Calculated properties

HfZrO4 (Cmmm), interstitial H | DFT-r2SCAN (remark: this charge state isn't settled) | nearest-neighbor H-Hf distance (charge state -2): 1.91 Å | nearest-neighbor H-Hf distance (charge state -3): 2.03 Å